Calculated properties

Formula, Case, Method, Remark, Bond distance R(Cl–Al) [Å], Length of the Cl-Zr bond to the adsorbed species [Å]
chlorinated α-Al2O3(0001) surface with 5.1 nm⁻² terminal Cl and 5.1 nm⁻² bridging OH, "surface Cl atom (bonded to Al, and to Zr of the adsorbate; 0.1 Å below the adsorbate-free surface's top heavy atom) beside the adsorbed product of the step O-H* + Zr(NMe2)4 → O-Zr(NMe2)3* + HNMe2, surface coverage 0.73 nm⁻²", r2SCAN+rVV10, the product may have lower forms, 2.23, 2.61